First-principles data

Compound  System  Functional  Remark  Stable charge from the valence band maximum to the conduction band minimum of Si<sub>0.75</sub>Ge<sub>0.25</sub> [e]
O vacancy near the interface of SiO<sub>2</sub> on Si-strained Si<sub>0.75</sub>Ge<sub>0.25</sub>(110)  at a depth of 0.3 Å in amorphous SiO<sub>2</sub> from interface 1  HSE  one site in one model; shallow levels aren't counted  0.00